amorphous Ga-Zn oxide (Ga:Zn = 5:1), Ga atom (bonded to 4 O at 1.75 to 1.91 Å), defect-free, quenched sample 5
functional: r2SCAN with semicore states
remark: such values missed their lab check; a learned potential made the glass
⁷¹Ga quadrupole coupling C_Q (eQV_zz/h): -26.2 MHz

amorphous In-Ga-Zn oxide (In:Ga:Zn = 2:1:2), Ga atom (bonded to 4 O at 1.80 to 1.88 Å), defect-free, quenched sample 6
functional: r2SCAN with semicore states
remark: such values missed their lab check; a learned potential made the glass
⁷¹Ga quadrupole coupling C_Q (eQV_zz/h): -17.5 MHz

amorphous 1:4:1 indium-gallium-zinc oxide, Ga atom (bonded to 5 O at 1.88 to 2.02 Å), defect-free, melt-quenched sample 7
functional: LAK on r2SCAN geometries
remark: such values missed their lab check; a learned potential made the glass; the sign means little, as η is near 1
⁷¹Ga quadrupole coupling C_Q (eQV_zz/h): 7.9 MHz

amorphous gallium-zinc oxide (2:1 Ga:Zn), Ga atom (bonded to 4 O; 3.24 Å from the defect) at interstitial H (charge -1; as H on metal; nearest metals Zn at 1.6 Å, Zn at 1.7 Å, Zn at 2.8 Å, Ga at 3.0 Å and Zn at 3.1 Å)
functional: LAK on r2SCAN geometries
remark: such values missed their lab check; a learned potential made the glass; usually not the lowest form at this charge
⁷¹Ga quadrupole coupling C_Q (eQV_zz/h): 18.3 MHz

amorphous indium-gallium oxide (1:5 In:Ga), Ga atom (bonded to 4 O; 3.07 Å from the defect) at interstitial H (charge -1; as H on metal; nearest metals In at 1.7 Å, Ga at 2.3 Å, Ga at 2.7 Å, Ga at 2.9 Å and Ga at 3.0 Å)
functional: HSE06 on r2SCAN geometries
remark: such values missed their lab check; a learned potential made the glass; usually not the lowest form at this charge; includes a lasting rearrangement of the glass
⁷¹Ga quadrupole coupling C_Q (eQV_zz/h): 22.2 MHz

amorphous indium-gallium oxide (1:2 In:Ga), Ga atom (neighbours O at 1.84, 1.99, 2.12 and 2.15 Å; H at 1.58 Å; nearest metal Ga at 2.94 Å; 1.58 Å from the defect) at an O vacancy holding one H (charge +1; as H on metal; the missing O was bonded to 3 Ga; nearest metals Ga at 1.9 Å, Ga at 2.3 Å, Ga at 2.7 Å, Ga at 2.9 Å and Ga at 2.9 Å)
functional: HSE06 on r2SCAN geometries
remark: such values missed their lab check; a learned potential made the glass
⁷¹Ga quadrupole coupling C_Q (eQV_zz/h): -40.5 MHz
EFG asymmetry parameter η: 0.18

amorphous 3:1:1 indium-gallium-zinc oxide, Ga atom (bonded to 4 O; 3.91 Å from the defect) at interstitial H (charge -1; as H on metal; nearest metals In at 1.7 Å, Ga at 2.4 Å, Ga at 2.9 Å, In at 2.9 Å and In at 3.2 Å)
functional: LAK on r2SCAN geometries
remark: such values missed their lab check; a learned potential made the glass; usually not the lowest form at this charge
⁷¹Ga quadrupole coupling C_Q (eQV_zz/h): 19.8 MHz

amorphous In-Ga oxide (In:Ga = 1:1), Ga atom (neighbours O at 1.81, 1.84, 1.88 and 1.89 Å; nearest metal Ga at 3.18 Å; 2.4 Å from the defect) at interstitial H (charge +1; as a hydroxyl; nearest metals Ga at 2.4 Å, Ga at 2.7 Å, In at 2.8 Å, In at 2.8 Å and In at 2.8 Å)
functional: r²SCAN
remark: such values missed their lab check; a learned potential made the glass
⁷¹Ga quadrupole coupling C_Q (eQV_zz/h): -15.4 MHz
EFG asymmetry parameter η: 0.31

amorphous 2:3:1 indium-gallium-zinc oxide, Ga atom (bonded to 4 O; 3.49 Å from the defect) at an O vacancy (charge +2; the missing O was bonded to 1 In and 2 Ga; nearest metals Ga at 2.0 Å, In at 2.0 Å, Ga at 3.0 Å, Ga at 3.1 Å and Ga at 3.5 Å)
functional: r²SCAN
remark: such values missed their lab check; a learned potential made the glass
⁷¹Ga quadrupole coupling C_Q (eQV_zz/h): 20.9 MHz
EFG asymmetry parameter η: 0.57

amorphous gallium-zinc oxide (1:2 Ga:Zn), Ga atom (bonded to 5 O; to 4 O without the defect; 3.44 Å from the defect) at interstitial H (charge -1; as a hydroxyl; nearest metals Zn at 2.4 Å, Zn at 2.5 Å, Zn at 2.6 Å, Zn at 2.6 Å and Ga at 3.2 Å)
functional: r²SCAN
remark: such values missed their lab check; a learned potential made the glass; metals trap two of the electrons, and in HSE06 such forms are almost never as stable as charge +1; includes a lasting rearrangement of the glass
⁷¹Ga quadrupole coupling C_Q (eQV_zz/h): 16.5 MHz
EFG asymmetry parameter η: 0.34

amorphous 1:2:1 indium-gallium-zinc oxide, Ga atom (bonded to 5 O at 1.82 to 2.01 Å), defect-free, melt-quenched sample 8
functional: r2SCAN with semicore states
remark: such values missed their lab check; a learned potential made the glass
⁷¹Ga quadrupole coupling C_Q (eQV_zz/h): -20.5 MHz

a-Ga<sub>2</sub>O<sub>3</sub>, Ga atom (bonded to 5 O; 2.87 Å from the defect) at interstitial H (charge -1; as H on metal; nearest metals Ga at 1.7 Å, Ga at 1.8 Å, Ga at 2.6 Å, Ga at 2.9 Å and Ga at 3.2 Å)
functional: r²SCAN
remark: such values missed their lab check; a learned potential made the glass; usually not the lowest form at this charge
⁷¹Ga quadrupole coupling C_Q (eQV_zz/h): 7.8 MHz
EFG asymmetry parameter η: 0.69